Calculated properties

| Compound | System | Theory | Result |
|---|---|---|---|
| bare α-Al2O3(0001) | recoil ejection of Al from the surface, kick along the outward normal to the Al atom, which has 6 Al-O bonds to the surface and lies 1.01 Å below the highest atom, 1.37 nm² cell at 0 K, one trajectory after a recoil of 25.2 eV | r2SCAN molecular dynamics | normal kinetic energy of the Al atom at 89.08 fs 2.17 eV |
| bare Al(111) surface | recoil ejection of Al from the surface, primary knock-on atom: outermost Al with 9 Al–Al bonds to the surface, 4.55 eV along the outward normal, 0.83 nm² simulation cell, 0 K, one trajectory | r2SCAN molecular dynamics | normal kinetic energy of the Al atom at 9.26 fs 4.30 eV; normal kinetic energy of the Al atom at 19.23 fs 3.83 eV; normal kinetic energy of the Al atom at 28.04 fs 3.39 eV; normal kinetic energy of the Al atom at 39.44 fs 2.80 eV; normal kinetic energy of the Al atom at 52.13 fs 2.17 eV; normal kinetic energy of the Al atom at 64.18 fs 1.64 eV |